DFT results

compound & case & theory & remark & result \\
\hline
Ru(0001) slab with an ordered (2×2) overlayer of O adatoms in threefold hcp positions (¼ monolayer) & Cl atom (bonded to Ti, and to Ru of the surface; one of 2 alike) of intact adsorbed TiCl4, coverage 0.99 per nm² & r²SCAN ΔSCF on r²SCAN+rVV10 geometries & its lab check passed, but had no case like this; partly dissociated, with a bond stretched by over 18%; at best metastable, as a reacted form is lower; a bond of the surface opens & Cl 2p3/2 core-electron binding energy (CEBE) from E$_{F}$ on a scale anchored to one measured line 198.22 eV \\
dehydrated amorphous SiO$_{2}$ with strained, exposed Si sites and 1.4 free OH/nm² & Cl atom (bonded to Al, and to Si of the surface) of intact adsorbed AlMe2Cl, coverage 0.69 per nm² & HSE06 ΔSCF on r²SCAN+rVV10 geometries & its lab check passed, but had no case like this; one small patch, and a learned potential made the glass; the surface is metastable, as it has a lower form; at best metastable, as a reacted form is lower & E$_{B}$(Cl 2p3/2) (adsorbate-free surface E$_{vac}$ = 0, calibrated to one experimental line) 206.46 eV \\
F-terminated Si(100)-(2×1) (one F per dimer atom) & Cl atom (bonded to Si of the surface) of reacted HfCl4 (split into Cl3FHf (with F from the slab, on F) and Cl (on Si)), coverage 0.85 per nm² & HSE06 ΔSCF on r²SCAN+rVV10 geometries & its lab check passed, but had no case like this; other products may be lower & E$_{B}$(Cl 2p3/2) (adsorbate-free surface E$_{vac}$ = 0, calibrated to one experimental line) 205.07 eV \\